{"compound": "BN", "space_group": "F-43m", "system": "vacancy of B, charge -1, spin 1, about Cs symmetry, nucleus: B with 4 N at 1.51 to 1.60 Å, 3.04 Å from the atom with the most spin, mean of 2 alike", "method": "PBEsol on HSE06 geometries", "remark": "not a gapped ground state in this method", "isotropic ¹¹B hyperfine coupling constant [MHz]": -3.44, "¹¹B anisotropic hyperfine constant b (A∥ = a + 2b) [MHz]": 0.99, "e²qQ/h for ¹¹B [MHz]": -0.73, "net unpaired spin inside the atomic Voronoi polyhedron [electrons]": 0.003}